Simulation summary

According to r2SCAN+rVV10, Ba2Sr2BiSbTe [I2_12_12_1, no. 24] has a density of 5.60 g/cm³, an energy above competing phases of 13 meV/atom and a cohesive energy of 3.79 eV/atom.
At the DFT (r2SCAN) level, the (11-22) facet of ZrO2 [P6_3/mmc, no. 194] (remark: perhaps lowered by a distortion) shows a surface energy of 0.61 J/m². In experiments on ZrO2 (amorphous), the mean surface energy is 0.5 J/m² (surface in air, drop solution calorimetry).
According to hybrid DFT (HSE06), CrPoAt [P2_1/m, no. 11] has a computed band gap of 0.97 eV.
According to r2SCAN+rVV10, RhSbTe [Pmn2_1, no. 31] (ISPIN = 1) has a density of 8.52 g/cm³, a cohesive energy of 4.27 eV/atom and a states at Fermi level of 0.121 per eV per atom. When RhSbTe (pyrite type) is measured, the density is 8.96 g/cm³ (298 K, X-ray density).
According to DFT (r2SCAN), BeWN2 [P6_3mc, no. 186] has an energy of formation of -0.91 eV per atom.
At the DFT (r2SCAN) level, Ti4Mn2SiC5 [P63/mmc] shows an energy of formation of -0.68 eV per atom.
At the hybrid DFT (HSE06) level, CsFeO2 [Fd-3m] shows a computed least direct gap of 5.07 eV and a density of 4.73 g/cm³.
According to DFT (r2SCAN), Sc4MgSi2 [P31m, no. 157] has a computed band gap of 0.00 eV.
At the DFT (r2SCAN) level, Co3Mo8N12 [P-31m, no. 162] (remark: the magnetic order is undecided) shows a largest atomic moment of 2.28 μB, a magnetisation of 0.00 T, a size of the spin polarisation at Fermi level of 0.00 % and a lead of parallel spins over the best other order of -38 meV per magnetic atom.
According to DFT (r2SCAN), Cr6B [P4/mmm, no. 123] has a largest atomic moment of 2.49 μB, a magnetisation of 0.36 T and a size of the spin polarisation at Fermi level of 9 %.
At the DFT (r2SCAN) level, the (211) facet of CoGa4Al [I4/mcm, no. 140] (ISPIN = 1) shows a surface energy of 1.06 J/m².
At the DFT (r2SCAN) level, Na3Li2Fe3Zr4O15 [P-62m, no. 189] shows a computed band gap of 1.52 eV.